Computed values

When Bi2In2Au3 (space group No. 12) is calculated with r2SCAN+rVV10, the C46 is -14.6 GPa.
When IrRu2YC (space group No. 123) is calculated with r²SCAN, the imaginary part of the interband dielectric function at 3 eV is 18 and the imaginary part of the interband dielectric function at 5 eV is 12.
We ran r²SCAN on Ga2Au4Cu (space group No. 166) and found that its unscreened intraband plasma energy is 7.36 eV, its smallest principal Drude plasma energy ħω_p is 6.17 eV, its localized surface plasmon resonance quality factor −ε_1/ε_2 at 633 nm is 2.5, its solar energy absorption of an opaque layer is 21 %, its luminous transmittance of a 10 nm thick film is 46 % and its bandwidth of hyperbolic dispersion is 0.00 eV.
When La5AgAu4 (space group P4/mmm) is calculated with r²SCAN (remark: metallic, and in good metals electrons carry most of the heat), the B/G is 3.50, the longitudinal elastic wave velocity (v_l) is 3.09 km s⁻¹, the transverse sound velocity is 1.41 km s⁻¹, the average sound speed v_avg is 1.59 km s⁻¹, the θ_D is 157 K and the κ_L,min is 0.36 W/(m K).
We ran r²SCAN on Cu6Pd5Co (space group No. 71) and found that its calculated VBM–CBM gap is 0.0 eV.
When MgBi2S4 (space group No. 12) is calculated with r2SCAN shifted to the HSE06 gap with spin–orbit coupling, the long-wavelength limit of the optical refractive index n_∞ is 3.04, the ε_inf is 9.25, the n(589 nm) is 3.68, the birefringence Δn at long wavelengths is 0.213, the birefringence at 589 nm is 0.412 and the threshold energy for direct absorption of 1 per micrometer is 1.91 eV.
We ran r²SCAN on Li2NaAsS4 (space group No. 121) and found that its formation energy is -1.0 eV/atom.
We ran r²SCAN on Ni14CrW (space group No. 123) and found that its N(E_F) is 1.15 per eV per atom.